1. Ti3SiC2 (space group P63/mmc), Ga migration by the vacancy mechanism, on Si's site, paired with a vacancy of Si: optB86b-vdW on r2SCAN geometries (remark: the same calculation in r2SCAN missed its lab check; diffusion in real samples may be far faster) activation energy of diffusion with equilibrium vacancies (against bulk Si) 3.20 eV
2. titanium disilicide (TiSi2) (space group Cmcm), vacancy-mediated manganese diffusion, replacing titanium, paired with a titanium vacancy, axes a < c < b, rich limits from the pure elements or spontaneous vacancy formation, competing compounds not considered: r2SCAN (remark: this method missed its lab check; an upper bound; diffusion in real samples may be far faster) activation energy of diffusion with equilibrium vacancies (Ti-rich) 7.33 eV, activation energy of diffusion with equilibrium vacancies (Si-rich) 5.92 eV
3. Ti2AlN (space group P63/mmc), vacancy-mediated gold diffusion, substitutional on the Al site, paired with V_Al: PBEsol on r2SCAN geometries (remark: the same calculation in r2SCAN missed its lab check; diffusion in real samples may be far faster) activation energy of diffusion with equilibrium vacancies (against bulk Al) 3.94 eV
4. ScAl (space group Pm-3m), aluminum diffusion via vacancies, self-diffusion, rich conditions limited only by precipitation of the pure elements or spontaneous vacancies, not by secondary compounds: RPBE on r2SCAN geometries (remark: the same calculation in r2SCAN missed its lab check; the whole cell distorts, so it may depend on the cell's size; an upper bound; diffusion in real samples may be far faster) activation energy of diffusion with equilibrium vacancies (Sc-rich) 2.76 eV, activation energy of diffusion with equilibrium vacancies (Al-rich) 3.63 eV
5. RuTi (space group Pm-3m), vacancy-mediated niobium diffusion, substitutional on the Ti site, paired with a Ti vacancy, chemical potentials limited by the elemental phases or spontaneous vacancy formation, competing compounds neglected: r2SCAN (remark: this method missed its lab check; diffusion in real samples may be far faster) activation energy of diffusion with equilibrium vacancies (Ru-rich) 4.99 eV, activation energy of diffusion with equilibrium vacancies (Ti-rich) 6.69 eV
6. copper dialuminide (CuAl2) (space group I4/mcm), vacancy-mediated scandium diffusion, substitutional on the Al site, paired with an Al vacancy, chemical potentials limited by the elemental phases or spontaneous vacancy formation, competing compounds neglected: PBEsol on r2SCAN geometries (remark: the same calculation in r2SCAN missed its lab check; an upper bound; diffusion in real samples may be far faster) activation energy of diffusion with equilibrium vacancies (Cu-rich) 1.75 eV, activation energy of diffusion with equilibrium vacancies (Al-rich) 2.01 eV
7. iridium monosilicide (IrSi) (space group Pnma), vacancy-mediated rhenium diffusion, Ir-site species + V_Ir pair, cell setting b < a < c, chemical-potential range cut off by elemental precipitation or spontaneous vacancies, stability against other compounds not imposed: PBEsol on r2SCAN geometries (remark: the same calculation in r2SCAN missed its lab check; diffusion in real samples may be far faster) activation energy of diffusion with equilibrium vacancies (Ir-rich) 4.81 eV, activation energy of diffusion with equilibrium vacancies (Si-rich) 3.36 eV
8. tantalum monocarbide (TaC) (space group Fm-3m), vacancy-mediated iron diffusion, substitutional on the C site, paired with a C vacancy, chemical potentials limited by the elemental phases or spontaneous vacancy formation, competing compounds neglected: RPBE on r2SCAN geometries (remark: the same calculation in r2SCAN missed its lab check; diffusion in real samples may be far faster) activation energy of diffusion with equilibrium vacancies (Ta-rich) 2.05 eV, activation energy of diffusion with equilibrium vacancies (C-rich) 2.46 eV
9. tungsten monocarbide (WC) (space group P-6m2), vacancy-mediated bismuth diffusion, substitutional on the W site, paired with a W vacancy, chemical potentials limited by the elemental phases or spontaneous vacancy formation, competing compounds neglected: PBEsol on r2SCAN geometries (remark: the same calculation in r2SCAN missed its lab check; diffusion in real samples may be far faster) activation energy of diffusion with equilibrium vacancies (W-rich) 10.04 eV, activation energy of diffusion with equilibrium vacancies (C-rich) 9.55 eV
10. Ni2Al3 (space group P-3m1), vacancy-mediated osmium diffusion, substitutional on the Ni site, paired with a Ni vacancy, chemical potentials limited by the elemental phases or spontaneous vacancy formation, competing compounds neglected: r2SCAN (remark: this method missed its lab check; diffusion in real samples may be far faster) activation energy of diffusion with equilibrium vacancies (Ni-rich) 4.88 eV, activation energy of diffusion with equilibrium vacancies (Al-rich) 3.29 eV
11. NiSi (space group Pnma), Ca migration by the vacancy mechanism, on Si's site, paired with a vacancy of Si, axes b < a < c, rich limits set by the pure elements or spontaneous vacancies, ignoring other compounds: RPBE on r2SCAN geometries (remark: the same calculation in r2SCAN missed its lab check; an upper bound; diffusion in real samples may be far faster) activation energy of diffusion with equilibrium vacancies (Ni-rich) 1.30 eV, activation energy of diffusion with equilibrium vacancies (Si-rich) 2.22 eV
12. zirconium disilicide (ZrSi2) (space group Cmcm), vacancy-mediated tantalum diffusion, on Zr's site, paired with a Zr vacancy, axes c < a < b, rich limits from the pure elements or spontaneous vacancy formation, competing phases ignored: optB86b-vdW on r2SCAN geometries (remark: the same calculation in r2SCAN missed its lab check; diffusion in real samples may be far faster) activation energy of diffusion with equilibrium vacancies (Zr-rich) 8.44 eV, activation energy of diffusion with equilibrium vacancies (Si-rich) 6.43 eV